Computed values

Compound & Space group & System & Method & Remark & Result \\
\hline
Cl adatom on clean RuO$_2$(110) & - & coverage of 0.85 × 10¹⁴ cm⁻² & RPBE & the slab's magnetism is unchecked & shortest interfacial Cl-Ru bond, adsorbate Cl to substrate Ru 2.32 Å \\
bare GaN(10$\bar{1}$0) & - & reaction Al(CH3)3(g) → Al(CH3)2* + CH3* (dissociative adsorption; Al(CH3)2 goes to the N atom and CH3 to the Ga atom) at two bonded surface atoms (bare Ga and bare N), surface cell area 1.32 nm² & r2SCAN+rVV10 & not checked against measurements & energy of the product relative to the separated reactants -2.90 eV \\
cleavage of the Si–N bond of the silicon nitride cluster model Si(NH$_2$)$_3$-NHSiH$_3$ by NH$_3$ in aqueous solution & - & microsolvated by 3 extra waters, 1 mol/L etchant, associative route & ωB97M-V/C-PCM//B3LYP-D4 & this method missed its lab check; ωB97M-V's Si-N barriers are far below those from measured etch rates & Gibbs energy of activation at 25 °C taken as the largest increase from the reactants or any preceding minimum 127.5 kJ mol⁻¹; log10(k$_{Eyring}$/s⁻¹) per bond at 25 °C with 1 mol/L etchant -9.5 \\
Ga$_2$O$_3$ (amorphous) & - & Ga atom (neighbours O at 1.78, 1.86, 1.87 and 1.89 Å; nearest metal Ga at 3.14 Å; 6.7 Å from the defect) at an O vacancy holding one H (charge 0; as H on metal; the missing O was bonded to 3 Ga; nearest metals Ga at 1.7 Å, Ga at 1.8 Å, Ga at 2.4 Å, Ga at 3.0 Å and Ga at 3.2 Å) & r2SCAN & not checked against measurements; a learned potential made the glass; this method's Ga and In couplings were 30 to 70% too small in two measured radicals; the isotropic part lacks core polarization; this form is never the stable one in HSE06 & isotropic average Tr(A)/3 of the ⁶⁹Ga hyperfine tensor 34.9 MHz; principal ⁶⁹Ga hyperfine coupling constant of smallest magnitude 31.3 MHz; ⁶⁹Ga HFC tensor principal value of intermediate magnitude 31.9 MHz; principal value of A(⁶⁹Ga) with the largest magnitude 41.7 MHz \\
V_O in a monoclinic-HfO$_2$(010) stack between TiN(001) electrodes & - & N = 9.4×10¹³ cm⁻², 2.2 Å from the electrode's outermost plane at interface 2, site with 4 Hf and 1 Ti bonds & PBEsol & one site in one model & electron transfer to the electrode from the defect (QTAIM/Bader), number of electrons 0.20 \\
Rh$_2$O$_3$(II) & - & - & RPBE//rev-vdW-DF2 & not checked against measurements & harmonic ΔG of formation from Rh(s) + O$_2$(g) at 200 °C and 1 bar O$_2$ -0.188 eV per atom; harmonic ΔG of formation from Rh(s) + O$_2$(g) at 300 °C and 1 bar O$_2$ -0.128 eV per atom; harmonic ΔG of formation from Rh(s) + O$_2$(g) at 400 °C and 1 bar O$_2$ -0.069 eV per atom \\
4H-SiC & - & Zn$_{C}$ defect, 4H, hexagonal C site, charge state -1, 1 unpaired electron, defect concentration 1×10²⁰ cm⁻³, free-carrier scattering neglected & HSE06 (partly with r2SCAN force constants) + T-matrix and Boltzmann transport & the same calculation in r2SCAN missed its lab check on dopants that give free carriers; leaves out scattering by the defect's spin or reorientation; rough, as its electronic state depends on the k-points & ⟨τ$_{ph}$-def⁻¹⟩ at 2 THz (mass difference only) 0.29 ns⁻¹; ⟨τ$_{ph}$-def⁻¹⟩ at 3 THz (mass difference only) 1.8 ns⁻¹; ⟨τ$_{ph}$-def⁻¹⟩ at 4 THz (mass difference only) 7.8 ns⁻¹; ⟨τ$_{ph}$-def⁻¹⟩ at 6 THz (mass difference only) 120 ns⁻¹; ⟨τ$_{ph}$-def⁻¹⟩ at 8 THz (mass difference only) 120 ns⁻¹; ⟨τ$_{ph}$-def⁻¹⟩ at 12 THz (mass difference only) 56 ns⁻¹ \\
the reaction Ti(N(CH3)2)2(NH2)(Cp)* → Ti(N(CH3)2)2(Cp)* + NH2* on N/Ti-terminated TiN(100) & - & - & RPBE//rev-vdW-DF2 & - & energy barrier for the surface reaction from the adsorbed initial state 0.81 eV \\
AuAl$_2$ & Fm$\bar{3}$m & Au lattice sites left vacant at random, c = 5.8/100 per lattice site, or 17% relative to Au sites only & PBEsol & many defects may have changed form on relaxing & typical nearest-neighbor distance d(Au–Au) 4.09 Å; typical nearest-neighbor distance from Au to Al 2.56 Å; typical nearest-neighbor distance d(Al–Al) 2.83 Å \\
antipolar orthorhombic (Pbca) HfO$_2$ doped with 18.8 cat.% Sn & - & fully relaxed, single Hf$_{26}$Sn$_6$O$_{64}$ SQS & LDA & not checked against measurements & relative energy with respect to the ferroelectric Pca2_1 phase -15.5 meV per formula unit \\
amorphous multicomponent oxide with In, Ga and Zn cations in a mole ratio of 4:2:3 & - & Zn atom (bonded to 4 O; 2.66 Å from the defect) at interstitial H (charge -1; as a hydroxyl; nearest metals Zn at 2.7 Å, Ga at 2.7 Å, Zn at 2.7 Å, In at 2.8 Å and In at 3.0 Å) & LAK on r2SCAN geometries & such values missed their lab check; a learned potential made the glass; metals trap two of the electrons, and in HSE06 such forms are almost never as stable as charge +1; includes a lasting rearrangement of the glass & zinc-67 quadrupolar coupling C_Q 26.2 MHz \\
aqueous [MoF5(H2O)]²⁻ & - & octahedral, quartet & B3LYP-D4/C-PCM with 12 explicit outer waters & - & mean distance from molybdenum to the coordinated fluorine atoms 2.068 Å; average Mo–OH₂ bond length 2.162 Å; hydrogen-bond number N$_{HB}$ (donor: solute, acceptor: outer waters) 2; number of HOH···solute hydrogen bonds from the outer waters 7 \\
fragmentation of adsorbed CH$_2$NH$_2$ into CH$_2$ and NH$_2$ adspecies on Si-terminated NbSi$_2$(10$\bar{1}$2) & - & - & r2SCAN+rVV10//rev-vdW-DF2 & not checked against measurements & energy of reaction with all species adsorbed separately -1.10 eV \\
gaseous SiF3CH3 & - & at 10 Pa with 100 Pa N$_2$ as the bath gas & unimolecular rate theory on ωB97M(2)//PBE0-D3(BJ) & the same calculation in ωB97M-V missed its lab check on main-group rates & decadic logarithm of the maximum total rate coefficient for single-step unimolecular decomposition in s⁻¹ at 100 °C -41.7; decadic logarithm of the maximum total rate coefficient for single-step unimolecular decomposition in s⁻¹ at 200 °C -29.0; decadic logarithm of the maximum total rate coefficient for single-step unimolecular decomposition in s⁻¹ at 300 °C -20.7; decadic logarithm of the maximum total rate coefficient for single-step unimolecular decomposition in s⁻¹ at 400 °C -14.9 \\
the reaction MoO2Cl2(g) + 3 HCOOH(g) → Mo(s) + 3 CO2(g) + 2 HCl(g) + 2 H2O(g) & - & - & ωB97M-V with measured sublimation enthalpies & this method missed its lab check & enthalpy change of the reaction at 298 K -1.44 eV \\
Al & Fm$\bar{3}$m & F interstitial at the (111) coherent twin boundary & r2SCAN (VASP) & - & Bader charge of F at the lowest-energy site in the fault -1.1 e; distance from F to its nearest Al neighbour at the most energetically favourable site in the fault 1.997 Å; Bader charge of F far from the fault -1.1 e; shortest nearest-neighbour distance d(F–Al) at a site remote from the fault 1.995 Å; relaxation volume Ω$_{rel}$ in the bulk-like region distant from the fault 13.2 Å^3 \\
amorphous multicomponent oxide with In, Ga and Zn cations in a mole ratio of 5:1:3 & - & O atom (bonded to 1 In, 1 Ga and 1 Zn; to 1 In, 1 Ga and 2 Zn without the defect; 2.49 Å from the defect) at interstitial H (charge +1; as a hydroxyl; nearest metals Ga at 2.4 Å, Zn at 2.5 Å, Zn at 2.6 Å, Zn at 3.1 Å and Ga at 3.2 Å) & r2SCAN & not checked against measurements; a learned potential made the glass; includes a lasting rearrangement of the glass; without the cell's charged background, about 0.2 eV higher per unit of positive charge; with the core hole its sign may differ & initial-state oxygen 1s core-electron binding energy minus its mean value in the film without defects 0.30 eV; initial-state O 1s core-level binding energy shift relative to the same atom in the defect-free structure -0.11 eV \\
Si & - & (Pt$_{Si}$–O$_{i}$) defect complex, charge -1, spin 1/2, about Cs symmetry, nucleus: Si with 4 Si at 2.35 to 2.37 Å, 3.81 Å from the atom with the most spin, mean of 2 alike & r2SCAN on HSE06 geometries & sensitive to the k-mesh; rough, as it's sensitive to the k-mesh; the isotropic part lacks core polarization & isotropic hyperfine constant a(²⁹Si) -32.3 MHz; ²⁹Si dipolar hyperfine coupling T (A∥ = a$_{iso}$ + 2T) -3.17 MHz \\
the aqueous equilibrium [Zr(H3SiO4)(OH)3(H2O)2] + H4SiO4 ⇌ [Zr(H3SiO4)2(OH)2(H2O)3] & - & ligand, in any protonation state: silicate & ωB97M-V/C-PCM//B3LYP-D4 with no outer waters & not checked against measurements, and ωB97M-V/SMD's mean absolute error on binding constants is 8.1 log units & log K value for the reaction at 25 °C 0.8 \\
wurtzite AlN with B on 8.33% of the cation sites, with the dopants filling whole columns along c & - & stress-free, Al44B4N48 cell & HSE06 & this method missed its lab check & theoretical VBM–CBM gap (counting any defect levels) 5.75 eV \\
amorphous multicomponent oxide with In, Ga and Zn cations in a mole ratio of 3:1:1 & - & O atom (neighbours Zn at 1.98 Å (which has 5 O), Zn at 2.05 Å (5 O), In at 2.08 Å (5 O), In at 2.46 Å (6 O)), quenched, defect-free, sample ID 1 & r2SCAN ΔSCF & not checked against measurements; a learned potential made the glass & O 1s core-level shift (CLS) from the mean O binding energy in the pristine film -0.31 eV \\
a shorted capacitor of polar (Pca21) Hf0.5Zr0.5O2 (111) between Ru(0001) electrodes & - & 6 cation planes thick, ordered alloy, hcp Ru strained to fit the film, abrupt single-domain model, polarization counted from cubic fluorite, with 1 O removed for each outermost cation at its top interface & LDA on r2SCAN+rVV10 geometries & not checked against measurements & shift in the average of the top and bottom electron barriers on switching the polarization from down to up -0.16 eV; [E(P↑) − E(P↓)]/A 0.25 J m⁻² \\
amorphous indium gallium oxide with an atomic In:Ga ratio of 1:2 & - & Ga atom (bonded to 4 O at 1.84 to 1.89 Å), quenched, defect-free, sample ID 1 & HSE06 on r2SCAN geometries & such values missed their lab check; a learned potential made the glass & nuclear quadrupole coupling constant C_Q of ⁷¹Ga -19.6 MHz \\
In$_2$O$_3$ (amorphous) & - & In atom (neighbours O at 2.10, 2.15, 2.20, 2.21, 2.22 and 2.23 Å; nearest metal In at 3.20 Å; 2.76 Å from the defect) at interstitial H (charge +1; as a hydroxyl; nearest metals In at 2.5 Å, In at 2.5 Å, In at 2.6 Å, In at 2.7 Å and In at 2.8 Å) & LAK ΔSCF on r2SCAN geometries & not checked against measurements; a learned potential made the glass; without the cell's charged background, about 0.2 eV higher per unit of positive charge & In 3d core-level shift (CLS) from the mean In binding energy in the pristine film -0.15 eV \\